DFT results

| Crystal | Space group | System | Method | Density of electronic states g(E) within roughly 0.2 eV on either side of the Fermi level [states/eV per atom] |
|---|---|---|---|---|
| niobium hemicarbide (Nb₂C) | - | (101̄0) surface slab, thickness ≈ 11 Å | DFT (LDA) | 0.720 |
| CuBi | P6₃/mmc | (112̄0)-oriented surface, 6.5 Å thin film | PBE+D3 | 0.557 |